cubic ZnTe [F4̄3m]; r²SCAN; relative energy E_rel vs. the P63mc (form 1) polymorph: -2.79 meV per atom
wurtzite ZnSe [P63mc], started as wurtzite; GGA-PBEsol; relative energy E_rel vs. the P63mc (form 1) polymorph: 2.94 meV per atom